First-principles data

When an In atom (bonded to 6 O; 3.67 Å from the defect) at an O vacancy holding one H (charge +1; as H on metal; the missing O was bonded to 2 In and 1 Zn; nearest metals Zn at 1.9 Å, In at 2.2 Å, In at 2.6 Å, Zn at 2.7 Å and In at 3.3 Å) in amorphous In-Zn-O with In:Zn = 5:1 is calculated with r2SCAN meta-GGA (remark: not checked against measurements; a learned potential made the glass; includes a lasting rearrangement of the glass; without the cell's charged background, about 0.2 eV higher per unit of positive charge; with the core hole its sign may differ), the initial-state In 1s core-level binding energy shift relative to the In average in the defect-free film is -0.12 eV and the initial-state ΔBE(In 1s) vs. the same atom without the defect is -0.01 eV.